| Crystal | Space group | Theory | V/N [Å³/atom] |
|---|---|---|---|
| Ce2CuO4 | I4/mmm | GGA-PBEsol | 12.9 |